Simulation summary

At the DFT-PBEsol level, CuRh2Zr (Fm-3m, cubic) shows a near-Fermi-level density of states (DOS, window half-width ≈ 0.2 eV) of 0.913 states/eV per atom, a ⟨vF⟩ of 2.579 10⁵ m/s, a GH of 45.45 GPa, an E_VRH of 126.7 GPa, a C11 of 218.9 GPa and a C12 of 187.3 GPa.